DFT results

At the one-shot HSE06 on r2SCAN+rVV10 orbitals and geometries level, an unsupported (110) nanosheet comprising 8 cationic layers of m-HfO2 (P21/c) (biaxially strained by +3%, no adsorbates) (remark: this method missed its lab check; the k-mesh can miss a band edge) shows an IE from the bulk valence band edge (two-face mean) of 6.87 eV. At the r2SCAN+rVV10 level, a T-phase (P42/nmc) Hf0.5Zr0.5O2 (112) film with 8 layers of metal ions and vacuum on both sides (3.6 × 3.6 × 5.2 Å cell setting, Hf/Zr ordered in alternate layers, 1 O removed per 37 Å² of each surface and 2 F added per atom removed) (remark: not checked against measurements; the film left that phase as it relaxed, and what it became depends on the search; the k-mesh can miss a band edge) shows a two-surface average ionization energy (IE) of 8.18 eV, a depth of the conduction band minimum below the vacuum level, averaged over both faces of 3.72 eV and a theoretical VBM–CBM gap (counting any surface states) of 4.5 eV. According to one-shot HSE06 on r2SCAN+rVV10 orbitals and geometries, an unsupported (111) nanosheet comprising 3 cationic layers of m-ZrO2 (P21/c) (4 O removed per 49 Å² of each surface, with 2 F added in place of each) (remark: not checked against measurements; the k-mesh can miss a band edge) has a two-surface average ionization energy (IE) of 10.51 eV, a depth of the conduction band minimum below the vacuum level, averaged over both faces of 4.76 eV and a theoretical VBM–CBM gap (counting any surface states) of 5.8 eV. According to r2SCAN+rVV10, the 10-cation-layer rutile (P42/mnm) TiO2(001) slab in vacuum (double-sided adsorption, 4 HCl per side per (2×2) cell of 84 Å²) (remark: the same calculation in HSE06 missed its lab check; sensitive to the arrangement of H; the k-mesh can miss a band edge) has an IE from the bulk valence band edge (two-face mean) of 8.01 eV.